DFT results

Within r²SCAN+rVV10, TiCu₂Cs₂GeO₆ (#13) is found to have a calculated density of 4.70 g/cm3, an E_compound − E_competing phases of 84 meV/atom and a cohesive energy of 4.89 eV per atom.
Within r²SCAN+rVV10, B₄AsP₃ (#215) is found to have a calculated density of 3.62 g/cm3, an E_compound − E_competing phases of 14 meV/atom and a cohesive energy of 5.25 eV per atom.
Within r²SCAN+rVV10, Al₂HgSe₂ (#187) is found to have a calculated density of 5.14 g/cm3, an E_compound − E_competing phases of 54 meV/atom and a cohesive energy of 3.34 eV per atom.
Sr3GeS (Pnma) was studied in r2SCAN, where its calculated density equals 3.65 g/cm3 and its cohesive energy equals 3.75 eV per atom.
Within r2SCAN, PrAu2Al2 (P4/nmm) is found to have a calculated density of 9.60 g/cm3, an E_compound − E_competing phases of -52 meV/atom and a Fermi-level density of states of 0.47 per eV per atom.
GaTi₄Ge (#51) was studied in r2SCAN, where its calculated density equals 5.86 g/cm3, its E_compound − E_competing phases equals 29 meV/atom, its cohesive energy equals 4.78 eV per atom and its Fermi-level density of states equals 0.81 per eV per atom.
Sn₆AgPt₃ (#164) was studied in r2SCAN, where its calculated density equals 10.32 g/cm3, its E_compound − E_competing phases equals 122 meV/atom, its cohesive energy equals 4.22 eV per atom and its Fermi-level density of states equals 0.39 per eV per atom.
CaCoRuSi2 (P4/nmm) was studied in r2SCAN, where its calculated density equals 5.32 g/cm3, its E_compound − E_competing phases equals 43 meV/atom, its cohesive energy equals 5.11 eV per atom and its Fermi-level density of states equals 0.56 per eV per atom.
Within HSEsol, Pd₆LiCs₁₁I₁₂Cl₂₄ (#1) is found to have a calculated density of 4.27 g/cm3 and an E_compound − E_competing phases of 18 meV/atom.
As measured, In2Se3 (hexagonal) has a density of 5.8 g/cm³ (298 K). As measured, In2Se3 (phase not stated) has a cohesive energy of 3.05 eV per atom (heats of formation). β-In2Se3 (R-3m) was studied in r2SCAN, where its calculated density equals 5.84 g/cm3, its E_compound − E_competing phases equals 34 meV/atom and its cohesive energy equals 3.13 eV per atom.
Ag₂BaSiTe₄ (#121) was studied in r²SCAN+rVV10, where its calculated density equals 5.86 g/cm3, its E_compound − E_competing phases equals 16 meV/atom and its cohesive energy equals 3.52 eV per atom.
Within r2SCAN, HgK₂SiO₄ (#82) is found to have a calculated density of 4.85 g/cm3, an E_compound − E_competing phases of 36 meV/atom and a cohesive energy of 4.22 eV per atom.
PbSbF7 (P21) was studied in r2SCAN, where its calculated density equals 4.84 g/cm3, its E_compound − E_competing phases equals 9 meV/atom and its cohesive energy equals 3.84 eV per atom.
AlNiTa (#63) was studied in r2SCAN, where its calculated density equals 10.66 g/cm3, its E_compound − E_competing phases equals -1 meV/atom, its cohesive energy equals 5.89 eV per atom and its Fermi-level density of states equals 0.48 per eV per atom.
Bi2W3O12 (Pca21) was studied in r2SCAN, where its calculated density equals 8.35 g/cm3, its E_compound − E_competing phases equals 0 meV/atom and its cohesive energy equals 5.75 eV per atom.
Within revTPSS, Co₂Cr (#194) is found to have a calculated density of 9.08 g/cm3 and a Fermi-level density of states of 0.86 per eV per atom.